formula	space group	functional	remark	enthalpy of mixing ΔH_mix from the Cm end members BiSb₃STe₅ and BiSb₃SSe₅ [meV/atom]
BiSb3STe3Se2	Cm	r2SCAN+D3(BJ)	doubtful: it includes the strain energy of another functional's geometry	25.84